Simulation summary

Task: estimate the DFT (LDA) result for the (10-10) facet of trigonal TaNbC2 in P-3m1 (t_film = 16.2 Å) (remark: doubtful).
Answer: DOS within ~0.2 eV of EF 0.451 states/eV per atom

Task: estimate the r²SCAN+rVV10 result for the (11-20) facet of Zr2CS MAX phase in P63/mmc (t_film = 5.1 Å).
Answer: DOS within ~0.2 eV of EF 0.404 states/eV per atom